DFT results

With DD-PBE0, we obtain for N on O's site in amorphous In-Ga-Zn oxide (In:Ga:Zn = 3:2:1) (at an O site originally bonded to Ga at 1.85 Å, Ga at 1.97 Å, In at 2.25 Å, In at 2.63 Å, Fermi level at the conduction band minimum, against ½N2 and ½O2) (remark: a learned potential made the glass; not checked against measurements, and a related check on crystals missed; a single hole may be bound too weakly; one site in one model) a formation energy in charge state 0 of 4.58 eV.

With rev-vdW-DF2, we obtain for atomic carbon adsorbed on cobalt (0001) (remark: this method missed its lab check) a reaction energy of formation from gaseous CH4 and gaseous H2 of 1.84 eV.